{"compound": "Sc₃Te₄(0 0 1) surface", "space_group": "C2/m", "system": "6.3 Å slab", "method": "PET-MAD-S 1.6 (machine-learned potential)", "surface energy per unit area [J/m^2]": 0.9}
{"compound": "TiRuO₄(0 0 1) surface", "space_group": "P2₁/c", "system": "9.7 Å slab", "method": "r²SCAN", "surface energy per unit area [J/m^2]": 1.4}